surface formed by adsorbing HCl on bare rutile TiO2(110) at an areal density of 5.2 nm⁻², periodic surface cell, 1.15 nm² in area by RPBE//r²SCAN+rVV10 (remark: a rebuilt layer, which a real surface needn't reach; sensitive to the slab's thickness) -> change in vacuum level on surface modification, aligned to the potential in the slab interior 0.53 eV